InSb model by PBEsol => energy relative to the constituent binaries 0.0 meV atom⁻¹
GaSb under +1.6% strain by PBEsol => energy relative to the constituent binaries 0.0 meV atom⁻¹
1.15-µm-thick GeSi layer doped at 1 × 10¹⁵ cm⁻³ by PBEsol => energy relative to the constituent binaries 14.4 meV atom⁻¹
1.5 µm of AlGa3As3P, doped to 1e15 cm⁻³ by PBEsol => energy relative to the constituent binaries 18.3 meV atom⁻¹
cubic (3C) BP layer with a thickness of 10 µm and a doping density of 3.5 × 10¹⁵ cm⁻³ by PBEsol => energy relative to the constituent binaries 0.0 meV atom⁻¹
20 µm of 2H-BP, doped to 2e15 cm⁻³ by PBEsol => energy relative to the constituent binaries 7.2 meV atom⁻¹
32 um 3C-C with 2E15/cm3 doping by PBEsol => energy relative to the constituent binaries 0.0 meV atom⁻¹
0.64-µm-thick Ga<sub>4</sub>As<sub>3</sub>P layer doped at 1 × 10¹⁵ cm⁻³ by PBEsol => energy relative to the constituent binaries 6.2 meV atom⁻¹
GaIn<sub>3</sub>Sb<sub>4</sub> under −0.3% strain by PBEsol => energy relative to the constituent binaries 10.3 meV atom⁻¹
GaIn3As3P at −1.15% strain by PBEsol => energy relative to the constituent binaries 33.9 meV atom⁻¹
20 µm thick 2H-SiC layer with a doping concentration of 3 × 10¹⁵ cm⁻³ by PBEsol => energy relative to the constituent binaries 0.6 meV atom⁻¹
cubic (3C) AlN layer with a thickness of 20 µm and a doping density of 5 × 10¹⁵ cm⁻³ by PBEsol => energy relative to the constituent binaries 22.7 meV atom⁻¹
10 µm of 2H-BN, doped to 5e16 cm⁻³ by PBEsol => energy relative to the constituent binaries 16.4 meV atom⁻¹
1.5-µm-thick AlGa<sub>3</sub>As<sub>2</sub>P<sub>2</sub> layer doped at 1 × 10¹⁵ cm⁻³ by PBEsol => energy relative to the constituent binaries 17.3 meV atom⁻¹
10 µm thick 2H-GaInN<sub>2</sub> layer with a doping concentration of 6 × 10¹⁵ cm⁻³ by PBEsol => energy relative to the constituent binaries 77.2 meV atom⁻¹
0.5 µm layer of doped (1 × 10¹⁵/cm³) AlGaIn2As3P by PBEsol => energy relative to the constituent binaries 41.3 meV atom⁻¹